DFT results

With HSE06, we obtain for Al incorporated on the Ge sublattice (AlGe) in hexagonal germanium oxide (charge +1, spin 1, about C2 symmetry, nucleus: Ge with 4 O at 1.73 to 1.76 Å, 4.02 Å from the atom with the most spin, mean of 2 alike) (remark: the isotropic part lacks core polarization) an isotropic ⁷³Ge hyperfine coupling a of 0.70 MHz and an axial ⁷³Ge hyperfine coupling b (A∥ = a + 2b) of -0.04 MHz.

Calculations on the C-H pair (C$_{\mathrm{Ge}}$–H$_{\mathrm{i}}$) in germanium (at the measured lattice, charge 0, spin 1/2, about C3v symmetry, nucleus: Ge with 4 Ge at 2.44 to 2.45 Å, 5.98 Å from the atom with the most spin, mean of 3 alike) with HSE06 (remark: the isotropic part lacks core polarization) yield an isotropic ⁷³Ge hyperfine coupling a of -10.9 MHz and an axial ⁷³Ge hyperfine coupling b (A∥ = a + 2b) of -1.19 MHz.

Calculations on the Al-Ge pair (AlLa–GeLa) in hexagonal lanthanum(III) oxide (charge 0, spin 1/2, about C1 symmetry, nucleus: Ge with 3 O at 1.80 to 1.83 Å, part of the defect and with the most spin) with HSE06 (remark: this charge is never the stable one; the isotropic part lacks core polarization) yield an isotropic ⁷³Ge hyperfine coupling a of -556 MHz and an axial ⁷³Ge hyperfine coupling b (A∥ = a + 2b) of -19.7 MHz.

Calculations on Ge on Al's site next to Si on Al's site in alpha-Al2O3 (R-3c) (charge -1, spin 1/2, about C3 symmetry, nucleus: Ge with 3 O at 2.04 Å, part of the defect and with the most spin) with HSE06 (remark: this charge is never the stable one; the isotropic part lacks core polarization) yield an isotropic ⁷³Ge hyperfine coupling a of 40.5 MHz and an axial ⁷³Ge hyperfine coupling b (A∥ = a + 2b) of -44.4 MHz.

With r²SCAN on HSE06 geometries, we obtain for the Ge-vacancy pair (GeZr–VO) in m-zirconium oxide (charge -1, spin 1/2, on the O site with 3 Zr at a mean 2.09 Å, about C1 symmetry, nucleus: Ge with 2 O at 1.88 to 1.93 Å, part of the defect and with the most spin) (remark: the isotropic part lacks core polarization) an isotropic ⁷³Ge hyperfine coupling a of -246 MHz and an axial ⁷³Ge hyperfine coupling b (A∥ = a + 2b) of -23.9 MHz.

Calculations on Ge on Si's site next to Zr on Si's site in α-quartz SiO2 (P3221) (charge -1, spin 1/2, about C1 symmetry, nucleus: Ge with 4 O at 1.80 to 1.95 Å, part of the defect and with the most spin) with HSE06 (remark: a lower, rearranged state exists; the isotropic part lacks core polarization) yield an isotropic ⁷³Ge hyperfine coupling a of -786 MHz and an axial ⁷³Ge hyperfine coupling b (A∥ = a + 2b) of -16.8 MHz.

With DD-PBE0 on HSE06 geometries, we obtain for the Ge-O pair (GeAl–ON) in aluminium nitride (charge -1, spin 1/2, about C1 symmetry, nucleus: Ge with 2 N at 1.98 to 2.02 Å, part of the defect and with the most spin) (remark: this charge is never the stable one; the isotropic part lacks core polarization) an isotropic ⁷³Ge hyperfine coupling a of 10.8 MHz and an axial ⁷³Ge hyperfine coupling b (A∥ = a + 2b) of -19.6 MHz.

Calculations on Ag on Si's site in zinc-blende SiGe (F-43m) (an ordered alloy, charge -2, spin 1/2, about C1 symmetry, nucleus: Ge with 3 Si at 2.37 to 2.39 Å and 1 Ag at 2.49 Å, with the most spin) with PBEsol on HSE06 geometries (remark: the isotropic part lacks core polarization) yield an isotropic ⁷³Ge hyperfine coupling a of -56.0 MHz and an axial ⁷³Ge hyperfine coupling b (A∥ = a + 2b) of -9.39 MHz.

Calculations on the Ge-N pair (GeY–NO) in C-type yttrium(III) oxide (charge +1, spin 1/2, on the Y site with 6 O at a mean 2.28 Å, about C1 symmetry, nucleus: Ge with 3 O at 1.82 to 1.83 Å and 1 N at 1.86 Å, part of the defect, 1.86 Å from the atom with the most spin) with HSE06 (remark: the isotropic part lacks core polarization) yield an isotropic ⁷³Ge hyperfine coupling a of 24.1 MHz and an axial ⁷³Ge hyperfine coupling b (A∥ = a + 2b) of 0.46 MHz.